| compound | symmetry | case | functional | result |
|---|---|---|---|---|
| O1 Pb1 | - | ultrathin sheet, in-plane εxx = εyy = +1% | PBEsol | ⟨dNN⟩ 2.327 Å; thickness excluding van der Waals radii 2.365 Å; minimum first-shell distance around O 2.327 Å; d_max from O to its first coordination shell 2.327 Å |
| CaSeO4 | I41/a | on the lattice of CaMoO4 | PBEsol | ⟨dNN⟩ 1.798 Å; average distance from the Se site to its 4 nearest neighbors 1.665 Å |
| LaNdCuO4 | I4mm | -2.4% uniaxial strain along [110], other dimensions held | PBE | ⟨dNN⟩ 2.173 Å; minimum first-shell distance around Cu 1.969 Å; d_max from Cu to its first coordination shell 1.969 Å |
| Fe3 Se4 | C2/m, monoclinic | +1.6% (010) biaxial strain, out-of-plane dimension fixed | PBEsol | ⟨dNN⟩ 2.372 Å; minimum first-shell distance around Se 2.347 Å; d_max from Se to its first coordination shell 2.543 Å |
| Ca1 Cu1 F4 | I4/mcm, tetragonal | in the unit cell of CaFeF4 | PBEsol | ⟨dNN⟩ 1.982 Å; average distance from the Cu site to its 4 nearest neighbors 1.908 Å |
| Ag3 Mo2 Ru3 | Amm2, orthorhombic | under +3.6% shear between [001] and [010] | PBEsol | ⟨dNN⟩ 2.616 Å; minimum first-shell distance around Ru 2.491 Å; d_max from Ru to its first coordination shell 3.193 Å |
| Ge1 Se1 Th1 | I4/mmm, tetragonal | in the unit cell of ThGeTe | PBEsol | ⟨dNN⟩ 3.057 Å; average distance from the Se site to its 9 nearest neighbors 3.413 Å |
| Cd1 Pb1 Se1 Te1 | R3m, rhombohedral | in the unit cell of HgCdSeTe | PBEsol | ⟨dNN⟩ 2.842 Å; average distance from the Pb site to its 6 nearest neighbors 3.017 Å |